First-principles data

| formula | symmetry | theory | remark | second-order non-linear optical coefficient d14 [pm/V] |
|---|---|---|---|---|
| Zn3BeTe4 | I-42m | r2SCAN meta-GGA | signs depend on the cell's orientation | -36.2 |
| ordered AlSb0.5As0.5 | I-42d | r2SCAN meta-GGA | signs depend on the cell's orientation | -40.1 |